Computed values

[rev-vdW-DF2] unfunctionalized RuO₂(110), ordered monolayer of the phosphonic acid C12H27O3P (R-PO(OH)2 → RPO3H* + H*, R = dodecyl, H* on a surface anion), molecules packed at 3.4 per nm², 2 to a cell (remark: this kind of calculation missed its lab check; r2SCAN+rVV10's magnetism here may be an artefact; a proton has passed between the heads, so the equation gives their average form; without spin, though the layer may be magnetic): height of the monolayer's topmost atom above that of the uncoated surface, excluding hydrogen atoms = 11.4 Å